compound, symmetry, system, functional, remark, total spin magnetic moment of the cell [Bohr magnetons], highest spin moment of any atom [Bohr magnetons]
rhombohedral As3 Cd2 K1 Mg2, R-3m, "point defect V_As⁰ (4-fold site), cell size N_atoms = 32", HSEsol, doubtful, 0.500, 0.043